formula & system & method & remark & result \\
\hline
Si(100)-(2×1), with one H on each dimer atom & band of the rock of CH3 bonded to Si (mixed with the antisymmetric Si-C stretch of CH3 bonded to Si; the 2nd highest in wavenumber of 3 such; 2 modes per cell) at the reacting site after the step Si-H* + SiMe3(NMe2) → Si-SiMe3* + HNMe2, 1.2 nm² cell & r²SCAN+rVV10 & not checked against measurements; this method's intensities are noisy on Si and Ge, and weak ones by twofold or more; the product may have lower forms & IR band intensity per simulation cell (electric field along the surface normal) 3.1 km/mol \\
α-cristobalite SiO$_2$(101) surface with 4.9 single silanol groups per nm² & band of the antisymmetric Si-O stretch of O bonded to two Si (one mode per cell) at the reacting site after the step O-H* + Si(nPr)Cl3 → O-SiCl3* + C3H8, supercell cross-section 1.6 nm² & GGA-PBEsol & not checked against measurements; the product may have lower forms; rough, from few k-points & infrared intensity per cell, sum of the two in-plane polarizations 16 km/mol \\
β-Si$_3$N$_4$(0001) with 6.0 NH$_2$/nm² and 6.0 NH/nm² & band of the antisymmetric N-H stretch of weakly hydrogen-bonded NH2 bonded to Si (3 modes per cell) at the reacting site before the step N-H* + Hf(OMe)4 → N-Hf(OMe)3* + MeOH, supercell cross-section 1.5 nm² & r²SCAN+rVV10 & not checked against measurements & IR band intensity per simulation cell (electric field along the surface normal) 11 km/mol \\
H-terminated Ge(110) (apart from the reaction site) & band of the bend of SH bonded to Ge (one mode per cell) at the reacting site after the step H2S(g) → SH* + H* (at two bonded surface atoms (bare Ge and bare Ge)), supercell cross-section 1.4 nm² & rev-vdW-DF2 & not checked against measurements; the product may have lower forms & IR band intensity per simulation cell (electric field along the surface normal) 0.1 km/mol \\
Si0.5Ge0.5(100)-(2×1), with one H on each dimer atom & band of the bend of GeH bonded to Ge and two Si (2 modes per cell) at the reacting site before the step Si-H* + Hf(NMe2)4 → Si-Hf(NMe2)3* + HNMe2, 1.2 nm² cell & GGA-PBEsol & not checked against measurements; one random arrangement of the alloy & IR band intensity per simulation cell (electric field along the surface normal) 0.3 km/mol \\
AlN(10$\bar{1}$0) slab with a single H adsorbed on every top-layer N and a single NH$_2$ on every top-layer Al & band of the N-C stretch of CH2 bonded to C and N (mixed with the N-C stretch of CH3 bonded to N; skeletal bend at Hf bonded to five N; one mode per cell) at the reacting site after the step N-H* + Hf(NEtMe)4 → N-Hf(NEtMe)3* + HNEtMe, supercell cross-section 0.9 nm² & r²SCAN+rVV10 & not checked against measurements; noisy force constants; the product may have lower forms & IR band intensity per simulation cell (electric field along the surface normal) 16 km/mol \\
clean Ru(0001) & band of the umbrella of CH3 bonded to C (one mode per cell) at the reacting site after the step EtSH → SEt* + H* (EtSH dissociates at a bond to H), supercell cross-section 1.0 nm² & GGA-PBEsol & not checked against measurements; the product may have lower forms & IR band intensity per simulation cell (electric field along the surface normal) 0.0 km/mol \\
GaN(0001), with NH2 on three in four of the top Ga atoms and NH3 on the rest & band of the rock of NH3 bonded to Ga (mixed with the wag of NH2 bonded to Ga; the higher in wavenumber of 2 such; 3 modes per cell), 1.0 nm² cell & r²SCAN+rVV10 & not checked against measurements; the slab has an unscreened polarization field & IR band intensity per simulation cell (electric field along the surface normal) 3.4 km/mol \\
fluorinated monoclinic HfO2(-111), with 18.3 F per nm² & band of the Hf-F stretch of F bonded to three Hf (mixed with the skeletal bend at Hf bonded to five F and four O; skeletal bend at Hf bonded to four F and three O; 5 modes per cell), supercell cross-section 1.3 nm² & r²SCAN+rVV10 & not checked against measurements; less sure, as it couples to atoms that were held & IR band intensity per simulation cell (electric field along the surface normal) 9.3 km/mol \\
hydroxyl-terminated α-Al$_2$O$_3$(0001) (15.3 μ-OH/nm²) & band of the scissor of SiH2 bonded to Cl and O (mixed with the wag of SiH2 bonded to Cl and O; one mode per cell) at the reacting site after the step O-H* + SiH2Cl2 → O-SiH2Cl* + HCl, supercell cross-section 1.4 nm² & r²SCAN+rVV10 & not checked against measurements; the product may have lower forms & IR band intensity per simulation cell (electric field along the surface normal) 75 km/mol \\
bare GaAs(110) & band of the Hf-Cl stretch of Cl bonded to Hf (the lower in wavenumber of 2 such; 2 modes per cell) at the reacting site after the step HfCl4 → HfCl3* + Cl*, 1.4 nm² cell & GGA-PBEsol & not checked against measurements; the product may have lower forms; rough, from few k-points & infrared intensity per cell, sum of the two in-plane polarizations 230 km/mol \\